Calculated properties

tetragonal CdHgZn2S4 in P-42m by hybrid DFT (HSE06) => lowest optical phonon frequency at Γ (imaginary shown as negative) 44.67 cm⁻¹
YOH in R-3m by DFT-PBEsol => lowest optical phonon frequency at Γ (imaginary shown as negative) 130.9 cm⁻¹, ε_∞ (isotropic average) 4.839, long-wavelength index of refraction (isotropic average) 2.200, linear birefringence (e-ray index minus o-ray index) -0.071
Zn4SSe3 in P3m1, -1% biaxial strain in the (0001) plane by DFT-PBEsol => lowest optical phonon frequency at Γ (imaginary shown as negative) 42.70 cm⁻¹, ε_∞ (isotropic average) 6.937, long-wavelength index of refraction (isotropic average) 2.634
cubic Rb2MgHgF6 in Fm-3m by PET-MAD-S 1.6 (machine-learned potential) => lowest optical phonon frequency at Γ (imaginary shown as negative) 61.77 cm⁻¹
rhombohedral CrSiTe3 in R-3, +0.8% [1-100] uniaxial strain by r2SCAN+D3(BJ) => lowest optical phonon frequency at Γ (imaginary shown as negative) 80.43 cm⁻¹
orthorhombic NbW2C2N in Amm2 by DFT-PBEsol => lowest optical phonon frequency at Γ (imaginary shown as negative) 195.7 cm⁻¹
orthorhombic AuSn in Pnma by HISS => lowest optical phonon frequency at Γ (imaginary shown as negative) 44.62 cm⁻¹
tetragonal Na2GeN2 in I4/mmm, -1.5% biaxial strain parallel to (100) by SOGGA => lowest optical phonon frequency at Γ (imaginary shown as negative) 85.37 cm⁻¹
rhombohedral ReAgF6 in R-3 by MACE-MPA-0 (machine-learned potential) => lowest optical phonon frequency at Γ (imaginary shown as negative) 64.88 cm⁻¹
AlTe in R-3m by r2SCAN+D3(BJ) => lowest optical phonon frequency at Γ (imaginary shown as negative) 51.56 cm⁻¹, ε_∞ (isotropic average) 7.037, κ_l,avg (300 K) 11.84 W/(m K), in-plane (⊥ c) lattice thermal conductivity at 300 K 17.04 W/(m K), lattice thermal conductivity parallel to c (300 K) 1.443 W/(m K), mean κ_lat of the monoisotopic crystal at T = 300 K 12.80 W/(m K)
trigonal Ba3Au2Zn2As4 in P-3m1, under uniaxial strain of +3% in the [1-100] direction, other dimensions fixed by DFT-PBEsol => lowest optical phonon frequency at Γ (imaginary shown as negative) 31.53 cm⁻¹
tetragonal Cu2CdGeTe4 in I-42m, under 1 GPa by MACE-MPA-0+D3(BJ) (machine-learned potential) => lowest optical phonon frequency at Γ (imaginary shown as negative) 36.05 cm⁻¹